{"compound": "LaCu2Ga2", "space_group": "I4/mmm", "method": "DFT-HSE06", "theoretical band-gap energy [eV]": 0.00}
{"compound": "CaZnSSe", "space_group": "Pmm2", "method": "DFT-PBEsol", "remark": "without LO-TO splitting", "highest Γ-point phonon frequency [cm-1]": 282}
{"compound": "Hf2RhAu3", "space_group": "P4mm", "system": "-0.5% strain applied along the [110] axis", "method": "DFT-r2SCAN", "frequency of the lowest Γ-point optical mode (negative values denote imaginary frequencies) [cm-1]": 68.31}
{"compound": "Sc3Se2Te2", "space_group": "C2/m", "method": "N12", "theoretical band-gap energy [eV]": 0.00}
{"compound": "IrCu2Al3", "space_group": "P-3m1", "method": "DFT-PBEsol", "electron-phonon resistivity at 300 K [micro-ohm cm]": 11.7}
{"compound": "Mg2Zn4S2Te3Se", "space_group": "C2", "method": "DFT-PBEsol", "remark": "doubtful", "static relative permittivity": 9.9}
{"compound": "InGa3Al2N6", "space_group": "P3m1", "method": "DFT-PBEsol", "frequency of the lowest Γ-point optical mode (negative values denote imaginary frequencies) [cm-1]": 65.48}
{"compound": "WMoSSe3", "space_group": "Pmn2_1", "method": "DFT (LDA)", "remark": "doubtful", "average electron effective mass [m₀]": 0.49}
{"compound": "Ca2ScNbO6", "space_group": "R-3", "system": "on the lattice of Sr2ScNbO6", "method": "mBJ", "theoretical band-gap energy [eV]": 4.17}
{"compound": "LaIr3Cu2", "space_group": "P6/mmm", "method": "r²SCAN+rVV10", "ΔE_f [eV per atom]": -0.35}
{"compound": "LuSeF", "space_group": "Cmcm", "method": "HSE06+BSE", "refractive index at 589 nm including excitonic effects": 2.484}
{"compound": "BaMgB2O5", "space_group": "C2", "system": "+0.5% biaxial strain in the (100) plane", "method": "HSE12s", "theoretical direct gap E_g,dir [eV]": 6.785, "strain energy E_s [meV atom⁻¹]": 0.224, "mean in-plane stress σ_∥ (positive = tensile) [GPa]": 0.548}
{"compound": "LaAuAlSi2", "space_group": "I4mm", "method": "SCAN+rVV10", "ΔE_f [eV per atom]": -0.67}
{"compound": "PbTi2SnO6", "space_group": "Amm2", "method": "DFT-HSE06", "theoretical direct gap E_g,dir [eV]": 2.476}
{"compound": "BaAu2Sn2", "space_group": "I4/mmm", "system": "sheared by +3% between the [110] and [001] axes", "method": "MACE-MPA-0 (machine-learned potential)", "remark": "without LO-TO splitting", "highest Γ-point phonon frequency [cm-1]": 117}
{"compound": "HfTi3Mo2Pt2", "space_group": "I4mm", "method": "MACE-MPA-0 (machine-learned potential)", "S-wave velocity of the polycrystalline material [km s⁻¹]": 2.295, "elastic-constant Debye temperature T_D [K]": 302.1}
{"compound": "2H-WS2", "space_group": "P63/mmc", "system": "+6.75% shear strain between [0001] and [1-100]", "method": "optB88-vdW", "frequency of the lowest Γ-point optical mode (negative values denote imaginary frequencies) [cm-1]": 17.64}
{"compound": "SrCaSc2N2O2", "space_group": "Pm", "method": "MACE-MPA-0 (machine-learned potential)", "ΔE_f [eV per atom]": -2.19}
{"compound": "D019 Fe3Sn", "system": "(0001) in-plane biaxial strain of -2.4%", "method": "DFT-PBEsol", "frequency of the lowest Γ-point optical mode (negative values denote imaginary frequencies) [cm-1]": 102.3}
{"compound": "RuTiAl", "space_group": "I4mm", "system": "sheared by +6.75% between the [110] and [001] axes", "method": "TM", "magnetic moment [μB per atom]": 0.23}
{"compound": "LaIrSb", "space_group": "I4_1md", "method": "MS-PBEl", "D(E) averaged from about 0.2 eV below to about 0.2 eV above E_F [states/eV per atom]": 0.496}
{"compound": "BaSnO2", "space_group": "Pmmn", "system": "same cell size and shape as SrSnO2", "method": "DFT-HSE06", "average nearest-neighbor distance ⟨d_NN⟩ [Å]": 2.108, "average Ba-site bond length (6 nearest neighbors) [Å]": 2.630}
{"compound": "ZrW2S2Se4", "space_group": "C2", "method": "DFT-HSE06", "D(E) averaged from about 0.2 eV below to about 0.2 eV above E_F [states/eV per atom]": 0.539}
{"compound": "NbRu2Cu", "space_group": "P4/mmm", "method": "DFT-r2SCAN", "D(E) averaged from about 0.2 eV below to about 0.2 eV above E_F [states/eV per atom]": 0.931, "mean carrier speed at the Fermi energy [10⁵ m/s]": 3.390}
{"compound": "γ-TiAl", "space_group": "P4/mmm", "experiment": "TiAl (phase not stated): band gap = 0 eV (metallic, no gap)", "method": "DFT-HSE06", "theoretical band-gap energy [eV]": 0.00}
{"compound": "Au2Ag3", "space_group": "C2/m", "method": "rVV10", "remark": "doubtful: it includes the strain energy of another functional's geometry", "ΔE_f [eV per atom]": -0.04}
{"compound": "Ag2PbBr4", "space_group": "C2/m", "system": "+1.5% biaxial strain parallel to (010), zero out-of-plane strain", "method": "GFN1-xTB (tight binding)", "remark": "doubtful: it relaxed to a cell whose proportions differ from the given one's by over 8%; without LO-TO splitting", "highest Γ-point phonon frequency [cm-1]": 174}
{"compound": "ZnCdSSe", "space_group": "Cm", "system": "(001) in-plane biaxial strain of +0.5%", "method": "DFT-r2SCAN", "frequency of the lowest Γ-point optical mode (negative values denote imaginary frequencies) [cm-1]": 41.92, "average high-frequency dielectric constant": 5.888, "zero-frequency electronic refractive index (directional average)": 2.426}
{"compound": "Ti5VCN5", "space_group": "P3m1", "method": "SevenNet-0 (machine-learned potential)", "frequency of the lowest Γ-point optical mode (negative values denote imaginary frequencies) [cm-1]": 86.93}
{"compound": "Ti2MoAl3", "space_group": "P2/m", "method": "HISS", "theoretical band-gap energy [eV]": 0.00}
{"compound": "LiYS2", "space_group": "I41/amd", "system": "-1.6% biaxial strain in the (001) plane", "method": "DFT-r2SCAN", "static relative permittivity": 25.6}
{"compound": "FeCu4S4", "space_group": "I-42m", "system": "P = 4.5 GPa", "method": "DFT-PBEsol", "frequency of the lowest Γ-point optical mode (negative values denote imaginary frequencies) [cm-1]": 77.44}